Computed values

Task: estimate the r2SCAN result for the (100) surface of Hg2SeTe [P-4m2] (6.7 Å thin film).
Answer: computed min. direct gap 0.785 eV

Q: What does r2SCAN give for neutral antisite calcium on the antimony sublattice (CaSb) in Ca2MnSbO6 [C2/m] (40-atom supercell, referenced to the pure elements) (remark: not the ground state; doubtful)?
A: The formation energy E_f is -1.29 eV.

Q: What does PBEsol give for Pt4NiPd3Ge4 [I-42m]?
A: The enthalpy of formation is -0.41 eV atom⁻¹.

Q: What does PBEsol give for the (010) surface of In3Ga2PSb4 [Imm2] (8.8 Å thin film)?
A: The surface energy σ is 0.49 J m-2.

Task: estimate the MACE-MPA-0 (machine-learned potential) result for Hf3ZrIn3 [P6_3/m].
Answer: Hill-averaged shear modulus GH 32.10 GPa, polycrystalline Young's modulus (Hill) 85.74 GPa, C11 140.4 GPa, C12 68.91 GPa, C13 64.13 GPa and C33 112.6 GPa

Task: estimate the r2SCAN result for Ti3Nb2C4 [C2/m].
Answer: lattice parameter along the a axis 10.22 Å, b 3.111 Å, lattice constant c 7.549 Å, ρ_calc 5.979 g/cm^3, mean nearest-neighbour (NN) spacing 2.118 Å and conventional unit-cell parameter β 119.1 °

Q: What does r²SCAN+rVV10 give for Ca2VMnO7 [Cm]?
A: The maximum site-projected spin moment is 1.493 μB.

Q: What does r2SCAN give for the (11-20) surface of Pt2AuZn7 [P3m1] (6.4 Å film)?
A: The electron work function is 4.52 eV.

Q: What does HISS give for La3Co2Ge4 [C2/m]?
A: The density of states within about 0.2 eV of the Fermi energy is 0.275 states/eV per atom.

Task: estimate the MACE-MPA-0 (machine-learned potential) result for the (100) surface of IrRh2Co4 [C2/m] (12.7 Å thin film).
Answer: surface energy σ 2.27 J m-2

Task: estimate the PET-OMat-S (machine-learned potential) result for a neutral Ba interstitial in Ba2Pt3Ga [Pmm2] (24-atom cell, from the pure elements).
Answer: formation energy E_f 2.29 eV

Q: What does HSE12s give for the (001) surface of Sc5S2 [C2/c] (12.4 Å film)?
A: The computed E_gap is 0.00 eV.